First-principles data

* nickel germanide (Ni2Ge) [P6_3/mmc], Cd-on-Ge substitution, 8.33% Cd: PBE electronic DOS in a window of about ±0.4 eV centered on the Fermi energy 0.607 states/eV per atom
* intermetallic FeNiPt2 [P4/mmm]: r²SCAN electronic DOS in a window of about ±0.4 eV centered on the Fermi energy 0.653 states/eV per atom, degree of spin polarisation around EF -57.61 %, maximum local spin moment 3.413 μ_B
* yttrium hafnium carbide (YHfC4) [Pmmm], Ca-on-Y substitution, 16.7% Ca: PBE electronic DOS in a window of about ±0.4 eV centered on the Fermi energy 0.211 states/eV per atom
* Ti2HfCN2 [P3m1], vanadium-on-Ti substitution (next to 3 C and 3 N), 25% V: LDA (VWN) electronic DOS in a window of about ±0.4 eV centered on the Fermi energy 0.399 states/eV per atom
* hafnium iron germanide (HfFeGe) [P-62m]: MS2 electronic DOS in a window of about ±0.4 eV centered on the Fermi energy 0.581 states/eV per atom
* gold indium oxide (AuInO2) [R-3m]: TPSS electronic DOS in a window of about ±0.4 eV centered on the Fermi energy 0.174 states/eV per atom
* Sn2CSi [P-4m2], Bi-on-Sn substitution, 1 in 16: LDA electronic DOS in a window of about ±0.4 eV centered on the Fermi energy 0.130 states/eV per atom
* B2 AuZn [Pm-3m], neutral Zn on the Au site, 32-atom cell: PBEsol electronic DOS in a window of about ±0.4 eV centered on the Fermi energy 0.231 states/eV per atom
* InAl2N2P [P3m1], C-on-N substitution (next to 1 Al), 1 in 8: PBEsol electronic DOS in a window of about ±0.4 eV centered on the Fermi energy 0.092 states/eV per atom
* Si4Ge3C [P-43m]: PW91 electronic DOS in a window of about ±0.4 eV centered on the Fermi energy 0.092 states/eV per atom
* Sn2Si2CGe3 [R3m], Bi-on-Ge substitution (site 1 of 3), 1 in 12: WC electronic DOS in a window of about ±0.4 eV centered on the Fermi energy 0.158 states/eV per atom
* intermetallic AlCu [P4/mmm]: WC electronic DOS in a window of about ±0.4 eV centered on the Fermi energy 0.317 states/eV per atom, Drude ħω_p (rms average over x, y and z) 8.435 eV, in-plane Drude plasma frequency 7.822 eV, unscreened plasma frequency along c 9.544 eV, direction-averaged resistivity scaling figure of merit (ρ0λ) 7.649 10⁻¹⁶ Ω m², in-plane ρλ product 8.817 10⁻¹⁶ Ω m²